First-principles data

Ga4NP2Sb in Pmm2 by PET-MAD-S 1.6 (machine-learned potential) => K0 84 GPa
CaGaAsO in P6_3mc, [0001], [1-100] shear strain component = +2.25% by HSE06 => avg. NN distance rNN 2.126 Å, minimum distance from Ga to its nearest neighbors 1.867 Å, distance from Ga to its farthest first-shell neighbor 1.867 Å